Simulation summary

Ba3Sr3Pd4 (space group Amm2) by r2SCAN -> interband ε_2 at 0.5 eV 41, interband ε_2 at 0.75 eV 29, interband ε_2 at 1 eV 25, interband ε_2 at 1.25 eV 23, interband ε_2 at 1.5 eV 17, interband ε_2 at 2 eV 14
Co12Gd2P7 (space group No. 174) by r2SCAN -> avg. Bader vol. (Gd) 14.6 Å³, avg. Bader vol. (Co) 10.4 Å³, avg. Bader vol. (P) 13.9 Å³
Ga3AgFr2F12 (space group No. 166) by r2SCAN -> 4d orbital population per Ag atom (occupied states) 10, VBM-referenced center of mass of the occupied Ag 4d partial DOS -0.53 eV, 4s orbital population per Ga atom (occupied states) 0.4, VBM-referenced center of mass of the occupied Ga 4s partial DOS -7.81 eV, 4p orbital population per Ga atom (occupied states) 0.6, VBM-referenced center of mass of the occupied Ga 4p partial DOS -5.77 eV
VCaTeO6 (space group No. 163) by r2SCAN -> largest sphere-integrated spin magnetic moment 0.77 μB
Tl6ReCl12 (space group R-3) by r²SCAN+rVV10 -> avg. Bader vol. (Tl) 29.7 Å³, avg. Bader vol. (Re) 12.8 Å³, avg. Bader vol. (Cl) 30.0 Å³
cubic TiCs2I6 by r²SCAN+rVV10 -> distance between the nearest titanium and iodine atoms 2.76 Å, distance between the nearest cesium and iodine atoms 4.04 Å
YGa4 (space group P21/m) by r2SCAN -> ħω_p (intraband, unscreened) 4.30 eV, smallest principal Drude plasma energy ħω_p 2.59 eV, lowest plasmon energy ħω_pl 14.17 eV, solar absorptivity of the opaque material 40 %, visible transmittance T_vis at a film thickness of 10 nm 14 %, spectral extent of optical hyperbolicity 0.00 eV
C12H16Br2CuN8 (space group No. 15) by r²SCAN+rVV10 -> E_VBM − E_VBM(opposite spin) 0.42 eV, opposite-spin conduction band edge above the CBM 2.18 eV
Pu2USr3P6 (space group No. 12) by r²SCAN+rVV10 -> N(E_F) with SOC 0.74 per eV per atom
C35H33NO4S (space group No. 1) by HSE06 -> calculated bandgap 3.89 eV
Sn3Fe (space group No. 142) by r2SCAN -> Fe magnetic moment 2.48 μB
Np2RbCs3Se6 (space group No. 12) by r²SCAN+rVV10 -> conduction-band effective mass along a 32 m0